{"compound": "4H-silicon carbide", "system": "defect pair of a Ti dopant on a Si site and a P dopant on a Si site, 4H polytype, charge 0, spin 1/2, on the quasi-cubic site of Si and the quasi-cubic site of Si, about C1 symmetry, nucleus: Si with 4 C at 1.85 to 1.91 Å, 3.17 Å from the atom with the most spin", "method": "r²SCAN on HSE06 geometries", "remark": "the isotropic part lacks core polarization", "²⁹Si isotropic hyperfine coupling constant [MHz]": -31.6, "silicon-29 dipolar hyperfine coupling constant (A∥ − A_iso)/2 [MHz]": -1.28}
{"compound": "beta-Si3N4", "space_group": "P63/m", "system": "Hf on Si's site next to a vacancy of N, charge 0, spin 1/2, on the N site with 3 Si at a mean 1.73 Å, about Cs symmetry, nucleus: Si with 3 N at 1.72 to 1.79 Å, 2.66 Å from the atom with the most spin", "method": "DD-PBE0 on HSE06 geometries", "remark": "the isotropic part lacks core polarization", "²⁹Si isotropic hyperfine coupling constant [MHz]": -317, "silicon-29 dipolar hyperfine coupling constant (A∥ − A_iso)/2 [MHz]": -25.1}
{"compound": "quartz (silicon dioxide)", "space_group": "P3221, No. 154", "system": "defect pair of a Si-site vacancy and a S dopant on an O site, charge +1, spin 1/2, about C1 symmetry, nucleus: Si with 4 O at 1.59 to 1.64 Å, 2.99 Å from the atom with the most spin", "method": "DD-PBE0 on HSE06 geometries", "remark": "this charge is never the stable one; the isotropic part lacks core polarization", "²⁹Si isotropic hyperfine coupling constant [MHz]": 17.8, "silicon-29 dipolar hyperfine coupling constant (A∥ − A_iso)/2 [MHz]": -1.49}
{"compound": "sinoite (disilicon dinitride oxide)", "system": "defect pair of N on the O site and N on the O site, charge -1, spin 1/2, about Cs symmetry, nucleus: Si with 4 N at 1.70 to 1.73 Å, 1.7 Å from the atom with the most spin, mean of 2 alike", "method": "r²SCAN on HSE06 geometries", "remark": "this charge is never the stable one; the isotropic part lacks core polarization", "²⁹Si isotropic hyperfine coupling constant [MHz]": 33.7, "silicon-29 dipolar hyperfine coupling constant (A∥ − A_iso)/2 [MHz]": -0.66}
{"compound": "silicon-I", "system": "defect pair of Te on a lattice site and Sb on a lattice site, charge 0, spin 1/2, about C3v symmetry, nucleus: Si with 4 Si at 2.36 Å, 4.48 Å from the atom with the most spin, mean of 3 alike", "method": "PBEsol on HSE06 geometries", "remark": "the cell is far too small for this state; the isotropic part lacks core polarization", "²⁹Si isotropic hyperfine coupling constant [MHz]": -17.9, "silicon-29 dipolar hyperfine coupling constant (A∥ − A_iso)/2 [MHz]": -0.09}
{"compound": "zircon-type hafnium orthosilicate", "system": "defect pair of a Ti dopant on a Hf site and a P dopant on a Si site, charge -1, spin 1, about Cs symmetry, nucleus: Si with 4 O at 1.60 to 1.63 Å, 3.51 Å from the atom with the most spin", "method": "r²SCAN on HSE06 geometries", "remark": "the isotropic part lacks core polarization", "²⁹Si isotropic hyperfine coupling constant [MHz]": -5.33, "silicon-29 dipolar hyperfine coupling constant (A∥ − A_iso)/2 [MHz]": -0.33}
{"compound": "monoclinic hafnia", "system": "defect pair of a Si dopant on a Hf site and a Si dopant on a Hf site, charge -1, spin 1/2, about C1 symmetry, nucleus: Si with 4 O at 1.66 to 1.72 Å, part of the defect, 3.97 Å from the atom with the most spin", "method": "HSE06 hybrid DFT", "remark": "this charge is never the stable one; the isotropic part lacks core polarization", "²⁹Si isotropic hyperfine coupling constant [MHz]": -4.54, "silicon-29 dipolar hyperfine coupling constant (A∥ − A_iso)/2 [MHz]": 0.27}